Q: What does r2SCAN molecular dynamics give for the recoil ejection of HfF3 from the surface of fluorinated monoclinic HfO2(001), with 7.6 bridging F per nm², then modified (added HF: 0.9 per nm²) (one trajectory at a recoil energy of 11.89 eV, collective outward-normal kick to HfF3 including bridging ligands, 4 Hf-O and 2 F-Hf surface bonds, Hf 1.74 Å below the highest atom, 1.06 nm² cell, 0 K, departing species defined as the kicked atoms and any ligands hanging on them, excluding any that split off) (remark: may be off, as the trajectory didn't conserve energy well)?
A: The kinetic energy of the departing fragment along the normal (at 17.8 fs) is 9.97 eV, the kinetic energy of the departing fragment along the normal (at 35.8 fs) is 7.76 eV, the kinetic energy of the departing fragment along the normal (at 56.8 fs) is 5.80 eV, the kinetic energy of the departing fragment along the normal (at 82.3 fs) is 3.74 eV, the kinetic energy of the departing fragment along the normal (at 113.8 fs) is 2.28 eV and the kinetic energy of the departing fragment along the normal (at 157.3 fs) is 1.27 eV.